Calculated properties

Q: What does DD-RSH-CAM give for rhombohedral Ni3ZnO7 (R-3)?
A: The calculated energy gap is 3.05 eV.

Q: What does LDA give for TiMoN (P4/nmm)?
A: The density of electronic states g(E) within roughly 0.4 eV on either side of the Fermi level is 0.570 states/eV per atom.